Simulation summary

Formula, Symmetry, Case, Theory, Remark, Result
Pd4HfSc3, No. 166, -, HISS, -, calculated band gap 0.00 eV
η-Mn3N2, -, "(110) surface plane, 5.9 Å film", HSEsol, not the ground state, density of states within about 0.2 eV of the Fermi level 0.262 states/eV per atom; spin polarisation near the Fermi level 43.63 %; largest spin moment on one atom 3.952 μB
MoHfN, No. 129, "(101) surface plane, 8.8 Å film", r2SCAN, -, work function 4.29 eV
Zn3Sr3BaF14, No. 157, -, r2SCAN, -, density 4.894 g/cm³; mean distance to the nearest neighbour 2.158 Å; lattice constant a 6.825 Å; lattice constant c 7.254 Å; mean distance from Sr to its 9 nearest neighbours 2.600 Å; mean distance from Ba to its 9 nearest neighbours 2.656 Å